{"compound": "zircon (ZrSiO₄)", "system": "defect pair of a vacancy on the O sublattice and the H interstitial, q = +1, point group Cs", "method": "r²SCAN", "remark": "the H fills the vacancy", "length of the defect's H-Si bond [Å]": 1.524, "net spin magnetic moment [μ_B]": 0}
{"compound": "InP", "system": "defect pair of a Si-on-In substitution and the H interstitial, q = 0, C3v", "method": "PBEsol at r²SCAN's lattice", "H–Si bond length at the defect (64-site supercell, single k-point) [Å]": 1.552}